Calculated properties

We ran r2SCAN on Ba2SrOsO6 (P-1) and found that its formation energy per atom is -2.45 eV per atom.